Simulation summary

decomposition of surface-bound CH to atomic C and H on the silicon-terminated (111) facet of CoSi₂
functional: rev-vdW-DF2
remark: this method missed its lab check; the surface itself rearranges
activation energy (E_a) relative to the adsorbed reactant state: 1.27 eV

bare Cu₂O(111) surface, ordered monolayer of the carboxylic acid C7H6O2 (R-COOH → RCOO* + H*, R = phenyl, H* on a surface anion)
functional: r2SCAN+rVV10 on rev-vdW-DF2 geometries
remark: not checked against measurements; a non-stoichiometric surface may be more stable; a small difference, which magnifies errors; at one density or more, not every molecule is bonded to the surface; at one density or more, protons moved, so the layer isn't quite the equation's product; at one density or more, includes a rearrangement of the surface
reaction energy per additional molecule as coverage goes from 3.23 to 4.84 nm⁻² (negative if favourable): -1.3 eV

ferroelectric orthorhombic HfO₂, oxygen monovacancy neighboring silicon incorporated on the hafnium sublattice, charge-state-specific ground-state geometry
functional: DD-r2SCAN
remark: not checked against measurements
minimum principal component of the elastic dipole tensor for q = 0 (positive = expansive): -6.0 eV
P_2 (q = 0), elastic dipole tensor eigenvalue with P_1 ≤ P_2 ≤ P_3 (positive for expansion): 3.3 eV
maximum eigenvalue of the elastic dipole tensor P_ij for q = 0 (positive = expansive): 4.9 eV

complex of WOCl₃ with SiH₃Cl produced in the gas-phase abstraction reaction between WOCl₄ and SiH₃, spin-1/2 state
functional: ωB97X-D3(BJ)
interatomic distance R(W-Cl) for the bond cleaved during the reaction: 2.61 Å
Mayer bond order of the W–Cl bond broken in the reaction: 0.35
r(Si–Cl) for the bond made in the reaction: 2.12 Å
Mayer bond order of the new Si–Cl bond made by the reaction: 0.92

glassy InGaZnO₄, In atom (bonded to 5 O; 3.05 Å from the defect) at interstitial H (charge -1; as H on metal; nearest metals Zn at 1.7 Å, In at 1.9 Å, Zn at 2.4 Å, In at 3.1 Å and Ga at 3.5 Å)
functional: DFT (r2SCAN)
remark: such values missed their lab check, which had only other elements; a learned potential made the glass; usually not the lowest form at this charge
indium-115 quadrupolar coupling C_Q: -332 MHz
η (EFG): 0.74

oxygen-deficient ferroelectric o-phase Hf₀.₂₅Zr₀.₇₅O₂ (Pca2_1), uncompensated, O-site vacancy fraction 6.25%, zero stress, single Zr₂₄Hf₈O₆₀ SQS, homogeneous polarization switching via Pbcm, O ions crossing the cation planes
functional: r2SCAN+rVV10
mean anion–cation relative displacement: 0.677 Å
path-averaged effective charge of an anion: -2.08 e

loss of one H atom from adsorbed CH₃C(O)CHC(CH₂)O to the Rh(211) surface, leaving CH₂C(O)CHC(CH₂)O* and H*
functional: optB88-vdW//rev-vdW-DF2
remark: not checked against measurements
reaction energy with each species adsorbed separately: -0.19 eV

gaseous TiCl(OH)⁺, doublet, cation of: chloro(hydroxo)titanium
functional: ωB97X-D3(BJ)
Hirshfeld partial charge on titanium: 1.08 e
Hirshfeld partial charge on chlorine: -0.05 e
Hirshfeld charge on the hydroxyl group: -0.03 e
Hirshfeld spin density on Ti: 1.01
Hirshfeld spin density on Cl: 0.00
Hirshfeld fragment spin population ρ_spin of the hydroxo ligand: -0.01

otherwise hydrogen-terminated Si(001) 2x1 surface, reaction BH2* + H* → BH* + H2(g) (elimination from an adsorbed fragment; the group's H leaves with the other site's H) at neighbouring atoms of two dimers in one row (Ge-BH2 and Ge-H), 2.36 nm² supercell
functional: r2SCAN+rVV10
remark: not checked against measurements; a lower path may exist; other bonds change too; the path's product lies well above the lowest; the surface rearranged as it relaxed
reverse reaction barrier relative to the adsorbed product state: 0.90 eV

one N atom replacing one O atom in amorphous In-Zn oxide (In:Zn atomic ratio 1:2), O site, first-shell In at 2.11, 2.13, 2.26 and 2.32 Å in the undefected cell
functional: HISS
remark: a learned potential made the glass; not checked against measurements, and a related check on crystals missed; a single hole may be bound too weakly; one site in one model
E_CBM - E(0/-): 1.67 eV
E(0/-) - E_VBM: 1.27 eV

CCH₂CH₂CCCHCHC* → CCH₂CH₂C* + CCHCHC* on Ir(111) precovered with 5.8 O atoms/nm², supercell area of 1.03 nm²
functional: harmonic transition-state theory on rev-vdW-DF2
remark: this method missed its lab check on clean surfaces' barriers; the layer rearranges into a higher form than its reference, and a lower one may exist; the barrier may be too high, as the path starts above the reactants' lowest state
log10 of the rate constant of the forward reaction in s⁻¹ at 200 °C: -1.8
log10 of the rate constant of the forward reaction in s⁻¹ at 300 °C: 0.9
log10 of the rate constant of the forward reaction in s⁻¹ at 400 °C: 2.8

the reaction CH3CHCH2N(CH3)CH3* → CH3CCH2N(CH3)CH3* + H* on Ni/Si-terminated NiSi(111)
functional: optB88-vdW//rev-vdW-DF2
remark: not checked against measurements
reaction energy with each species adsorbed separately: -0.09 eV

the gas-phase dissociative electron attachment e⁻ + i-C3F7 → C3F6 + F⁻, parent molecule: heptafluoroisopropyl radical
functional: r2SCAN-D4//ωB97X-D3(BJ)
remark: not checked against measurements
0 K thermochemical limit for the reaction: -0.25 eV

a-SiCN:H (21 at.% H, Si₄₆N₃₂C₂₆H₂₈), one NH3 molecule
functional: r2SCAN+rVV10
remark: not checked against measurements; the glass is a bond-switching model; for the intact gas, which may also react with the glass; in some cells counted from a lower form of the glass
solution energy at the most stable site (relative to the free gas, negative if bound, median of 5 cells): -0.73 eV
median of the minimum-energy-site solution energies of 5 cells (ZPVE included, free gas as reference, negative means bound): -0.68 eV

gaseous B(OiPr)2, name: diisopropoxoboron
functional: CCSD(T)//ωB97X-D3(BJ)
remark: not checked against measurements
vertical IE: 7.48 eV
IE_ad: 5.54 eV
EA_vert: 0.25 eV
electron affinity E(optimized neutral) − E(optimized anion): 0.57 eV
anion VDE: 0.94 eV

dissociative attachment process e + CdCl₂ → Cl⁻ + CdCl in the gas phase
functional: r2SCAN-D4//ωB97X-D3(BJ)
remark: not checked against measurements
0 K thermochemical limit for the reaction: 0.28 eV

In-doped wurtzite GaN with In on 33.3% of cation sites, (0001) film, 0% epitaxial strain, one Ga₃₂In₁₆N₄₈ SQS supercell, single-domain state
functional: r2SCAN+rVV10
remark: not checked against measurements
33 component of the piezoelectric stress tensor e: 0.98 C/m2
31 component of the piezoelectric stress tensor e: -0.51 C/m2
15 component of the piezoelectric stress tensor e: -0.37 C/m2
piezoelectric stress constant e31,f of a clamped thin film: -0.81 C/m2

HfZrO4 (Pc), vacancy of O, on the O site with 2 Hf + 1 Zr neighbours at a mean 2.11 Å, net spin 0 μB at charge +2 and 1 μB at charge +1
functional: DD-r2SCAN
remark: from an extrapolated curve; such barriers missed their lab check, and real ones can be far lower
classical electron capture barrier at charge +2 from the configuration coordinate diagram: 0.28 eV

α-quartz SiO₂, tin incorporated on the silicon sublattice neighboring fluorine incorporated on the oxygen sublattice, charge 0, spin 1/2, about C1 symmetry, nucleus: Sn with 3 O at 1.93 to 1.97 Å, part of the defect and with the most spin
functional: DD-PBE0 on HSE06 geometries
spin density integrated over the atom's Voronoi cell: 0.522 electrons

O vacancy adjacent to the Si(001)/SiO₂ interface in model 2, within a-SiO₂, 0.2 Å beyond interface 1, first shell of 2 Si
functional: HISS
remark: one site in one model; not converged with the cell's size; the same calculation in HSE06 missed its lab check
U_eff (q = +1): -1.71 eV

isolated neutral Sn–Sb diatomic system, lowest-energy state found, classical scattering from the repulsive branch, as a function of c.m. collision energy
functional: scalar-relativistic LDA
remark: not checked against measurements
transport cross section at 100 eV: 5.47 Å²
transport cross section at 300 eV: 3.61 Å²
transport cross section at 1000 eV: 2.06 Å²
transport cross section at 3000 eV: 1.11 Å²

In-Ga-Zn oxide (amorphous, 2:3:1 metal atomic ratio), O atom (bonded to 3 In and 1 Ga at 1.90 to 2.62 Å), quenched, defect-free, sample ID 2
functional: r2SCAN with semicore states
remark: such values missed their lab check; a learned potential made the glass
nuclear quadrupole coupling constant C_Q of ¹⁷O: 4.21 MHz

gaseous AlMe3(AsH3), name: (arsine)trimethylaluminium
functional: ωB97M-V//ωB97X-D3(BJ)
E(cation, optimized) − E(cation, neutral geometry): -0.96 eV

C (Fd-3m), substitutional oxygen impurity neighboring a substitutional nitrogen impurity, charge +1, C3v symmetry, atom: the defect's N, with 3 C as neighbours
functional: DFT (r2SCAN)
largest principal self-force constant with all other atoms frozen: 49.5 eV/Å²
intermediate principal value of the onsite force-constant tensor Φ_ii (all other atoms clamped): 47.8 eV/Å²
lowest eigenvalue of the single-atom Hessian (all other atoms frozen): 31.4 eV/Å²

O on Se's site in free-standing monolayer 2H-WSe2
functional: dielectric-dependent range-separated hybrid r2SCAN
most stable charge state for E_F at midgap: 0.00 e
q of the only stable charge state: 0.00 e

CH₂C(C)C(C)CH₂(ads) → 2 CH₂CC(ads) on Ru(10-15)
functional: r2SCAN+rVV10//rev-vdW-DF2
remark: not checked against measurements
reaction energy with each species adsorbed separately: -0.59 eV

4H-SiC, silicon monovacancy neighboring phosphorus incorporated on the silicon sublattice, 4H polytype, charge 0, spin 3/2, on the hexagonal site of Si and the quasi-cubic site of Si, about Cs symmetry, nucleus: Si with 4 C at 1.83 to 1.92 Å, 4.92 Å from the atom with the most spin, mean of 2 alike
functional: PBEsol on HSE06 geometries
spin density integrated over the atom's Voronoi cell: 0.013 electrons

surface reaction CH₃N(CH)CH₃* + O* ⟶ CH₃N(C)CH₃* + OH* on the W(110) slab
functional: harmonic transition-state theory on r2SCAN+rVV10//rev-vdW-DF2
remark: the same calculation in rev-vdW-DF2 missed its lab check on barriers
common logarithm of the rate constant of the forward reaction in s⁻¹ per site, at 200 °C and unit coverages: 0.7
common logarithm of the rate constant of the forward reaction in s⁻¹ per site, at 300 °C and unit coverages: 2.9
common logarithm of the rate constant of the forward reaction in s⁻¹ per site, at 400 °C and unit coverages: 4.5
lg(k_rev/s⁻¹) at 300 °C, site-normalised, unit coverages: 8.9

m-HfO₂ (P21/c) with 25 cat.% Zr filling consecutive cation layers one by one along the polar phase's a axis, fully relaxed Hf₂₄Zr₈O₆₄ supercell
functional: r2SCAN+rVV10
density (ρ): 9.098 g/cm^3
effective polar vibrational mode frequency: 347 cm⁻¹

gas-phase reaction IrHCl2 → IrCl + HCl
functional: transition-state theory on ωB97M(2)//PBE0-D3(BJ)
remark: not checked against measurements; the saddle lies below the separated products; spin-orbit coupling is treated only roughly
log10 of the first-order rate coefficient at the high-pressure limit, in s⁻¹, at 200 °C: -10.5
log10 of the first-order rate coefficient at the high-pressure limit, in s⁻¹, at 300 °C: -5.9
log10 of the first-order rate coefficient at the high-pressure limit, in s⁻¹, at 400 °C: -2.6

one Cr atom on a free-standing pristine PtSe₂ monolayer with the octahedral 1T structure, at the energy maximum along the penetration reaction coordinate
functional: r2SCAN+rVV10
structural deformation energy of the sheet: 4.54 eV

BH3 adsorbed on Si(100)-(2×1), with one H on each dimer atom, coverage 0.85 per nm², intact
functional: RPBE-D3//r2SCAN+rVV10
remark: not checked against measurements
adsorption energy per half B₂H₆ molecule consumed, free B₂H₆ as reference: 0.23 eV